{"formula": "Ag3Cu3La2Sr", "sg": "P-62m", "xc": "rMS-RPBEl", "remark": "doubtful: it includes the strain energy of another functional's geometry", "mixing energy relative to SrLa2Cu6 and SrLa2Ag6 in the P6/mmm structure [meV/atom]": 18.08}
{"formula": "YFe3Ni2", "sg": "P6/mmm", "xc": "r²SCAN", "average DOS within approximately ±0.4 eV of the Fermi level [states/eV per atom]": 0.784, "DOS spin polarization near E_F [%]": -60.88, "largest atomic spin magnetic moment [μB]": 2.822}
{"formula": "BiLuO3(100) slab", "sg": "Pnma", "case": "film thickness 12.2 Å", "xc": "HSE", "calculated direct gap E_g,dir [eV]": 3.471}
{"formula": "Al4Ni2RhIr(110) slab", "sg": "P4/mmm", "case": "film thickness 8.3 Å", "xc": "PET-OMat-S (machine-learned potential)", "surface formation energy [J m⁻²]": 1.6}
{"formula": "cubic SnTe", "case": "Cd_Sn, site fraction 1/16", "xc": "r²SCAN", "lattice parameter a [angstrom]": 6.351, "⟨d_NN⟩ (dopant site, 6-fold coordination) [angstrom]": 3.110, "atomic volume change ΔΩ/Ω_0 [%]": -0.915}
{"formula": "In4Ag2PdLa", "sg": "R-3m", "xc": "GGA-PBEsol", "lowest optical phonon frequency at Γ (imaginary shown as negative) [1/cm]": 45.40}
{"formula": "Fe11Co5", "sg": "P4/mmm", "case": "neutral Fe vacancy (site 2 of 4), 32-atom cell, Fe-rich", "xc": "GGA-PBEsol", "E_form [eV]": 2.0}
{"formula": "Y2SbTe", "sg": "R-3m", "case": "neutral Te-on-Sb antisite, 28-atom cell, from the pure elements", "xc": "MS-B86bl", "remark": "doubtful: it includes the strain energy of another functional's geometry", "E_form [eV]": -0.2}
{"formula": "Ca5Ge3", "sg": "I4/mcm", "case": "Si_Ge (8-fold site), site fraction 1/12", "xc": "r²SCAN", "lattice parameter a [angstrom]": 7.689, "unit-cell parameter c [angstrom]": 14.79, "⟨d_NN⟩ (dopant site, 8-fold coordination) [angstrom]": 3.262, "atomic volume change ΔΩ/Ω_0 [%]": -0.156}
{"formula": "La4SiP2Se", "sg": "P-1", "xc": "optPBE-vdW", "remark": "doubtful: it includes the strain energy of another functional's geometry", "E_f [eV/atom]": -1.5}
{"formula": "ordered In0.375Ga0.625P0.25As0.75", "sg": "P1", "case": "neutral As_P (site 1 of 2), 32-atom simulation cell, with respect to the elemental phases", "xc": "PET-MAD-S 1.6 (machine-learned potential)", "E_form [eV]": 0.1}
{"formula": "YBa3Sb3", "sg": "C2/c", "case": "neutral V_Sb (next to 6 Ba and 1 Y), 28-atom simulation cell, with respect to the elemental phases", "xc": "r²SCAN", "E_form [eV]": 3.5}
{"formula": "Zn4Pt5Fe(101) slab", "sg": "P4/mmm", "case": "film thickness 11.1 Å", "xc": "HSE12", "net magnetization [μB per atom]": 0.4}
{"formula": "SnGa3IrScY2Ge", "sg": "Pm", "xc": "HSE", "V/N [Å3/atom]": 20}
{"formula": "Co2Zr3Si4", "sg": "C2/m", "xc": "HSE", "average DOS within approximately ±0.4 eV of the Fermi level [states/eV per atom]": 0.401}
{"formula": "In7Zn", "sg": "Fm-3m", "case": "Ni_Zn, site fraction 1/4", "xc": "MS1", "remark": "doubtful: it includes the strain energy of another functional's geometry", "ΔE_sub [eV]": 0.6}